compound & space group & system & theory & result & expt. \\
\hline
orthorhombic O6 Si1 V4 & Pnma & - & r2SCAN+U & calculated minimum direct band gap 2.42 eV & - \\
SrCaLu2O5 & P21/m & - & r2SCAN & calculated minimum direct band gap 3.03 eV & - \\
CaAs2Se4 & P21/c & - & r2SCAN & calculated minimum direct band gap 1.61 eV & - \\
orthorhombic Ba1 Mg1 Se6 Sn2 & P2₁2₁2₁ & - & r2SCAN+rVV10 & calculated minimum direct band gap 1.59 eV & - \\
monoclinic Cu3 O4 & P2₁/c & - & r2SCAN+U & calculated minimum direct band gap 0.31 eV & - \\
monoclinic O5 Pt1 Sc2 & C2/c & without spin polarization & r2SCAN & calculated minimum direct band gap 1.99 eV & - \\
LiAgSn2F10·2H2O & P1 & - & HSE06 & calculated minimum direct band gap 4.46 eV; calculated band gap including spin-orbit coupling 4.28 eV & - \\
triclinic In2 Pt1 Se5 & P-1 & - & r2SCAN+rVV10 & calculated minimum direct band gap 0.68 eV & - \\
trigonal Cs1 Rb5 Te3 & P3m1 & - & HSEsol & calculated minimum direct band gap 2.79 eV; calculated band gap including spin-orbit coupling 2.41 eV; crystal density 3.39 g/cm³; energy above the convex hull of competing phases 7 meV/atom & - \\
orthorhombic In1 O4 V1 & Pca2₁ & - & r2SCANh & calculated minimum direct band gap 2.81 eV; crystal density 5.97 g/cm³; energy above the convex hull of competing phases 229 meV/atom & In1 O4 V1 (phase not stated): density = 4.61 g/cm³ (crystalline phase) \\
monoclinic Ba6 O1 S1 Si2 & P2₁/c & - & r2SCAN+rVV10 & calculated minimum direct band gap 0.93 eV & - \\
tetragonal Ag2 Au1 F6 & P4₂/m & - & r2SCAN & calculated minimum direct band gap 0.54 eV & - \\
Cu2MgMn3O8 & P4332 & - & HSE06 & calculated minimum direct band gap 1.04 eV & - \\
orthorhombic La2 N3 Sc1 & Pnma & - & r2SCAN & calculated minimum direct band gap 1.08 eV & - \\
Mg3TiO5 & R-3m & - & r2SCAN+rVV10 & calculated minimum direct band gap 4.25 eV & - \\
CuHgCl4 & P21/c & - & HSE06 & calculated minimum direct band gap 2.46 eV & - \\
VOF & P2/m & - & r2SCAN+U & calculated minimum direct band gap 1.00 eV & - \\
monoclinic La1 O2 Zn1 & P2₁/c & - & r2SCAN & calculated minimum direct band gap 1.14 eV & - \\
rhombohedral Cu3 Li3 Ni2 O8 & R-3m & - & r2SCAN+U & calculated minimum direct band gap 1.06 eV & - \\
tetragonal Ag5 S3 & I4/m & - & r2SCAN+rVV10 & calculated minimum direct band gap 0.94 eV & - \\
monoclinic Ag1 Al3 O5 & C2/m & - & r2SCAN & calculated minimum direct band gap 2.58 eV & - \\
AlVSeS3 & P21/m & - & r2SCAN+rVV10 & calculated minimum direct band gap 0.12 eV & - \\
orthorhombic S4 V3 & Pnnm & - & r2SCAN & calculated minimum direct band gap 0.17 eV & - \\
orthorhombic O5 V2 Zr1 & Cmcm & - & HSE06 & calculated minimum direct band gap 3.11 eV; crystal density 4.62 g/cm³ & - \\
MoB2O6 & P1 & - & HSE06 & calculated minimum direct band gap 4.54 eV & - \\
orthorhombic N3 Ta1 Th1 & Pnma & - & B3LYP & calculated minimum direct band gap 3.69 eV; crystal density 9.12 g/cm³ & - \\
orthorhombic O5 Sb1 Th1 Y3 & Imm2 & - & HSE06 & calculated minimum direct band gap 0.21 eV & - \\
trigonal Ca1 S2 Zn1 & P3m1 & - & HSE06 & calculated minimum direct band gap 2.86 eV & - \\
monoclinic Mg1 O3 Si1 & C2/m & - & HSE06 & calculated minimum direct band gap 6.68 eV & Mg1 O3 Si1 (enstatite, Pbca): band gap = 8.8 eV (300 K, normal-incidence specular reflectance) \\
MgInAlSiS6 & P31 & - & HSE06 & calculated minimum direct band gap 3.52 eV & - \\
rhombohedral Ca1 O2 V1 & R-3m & - & r2SCANh & calculated minimum direct band gap 3.04 eV; crystal density 4.44 g/cm³ & - \\
Cu2FeAlTe4 & P-4m2 & - & HSE06 & calculated minimum direct band gap 1.01 eV; calculated band gap including spin-orbit coupling 0.94 eV; crystal density 5.48 g/cm³; energy above the convex hull of competing phases 43 meV/atom & - \\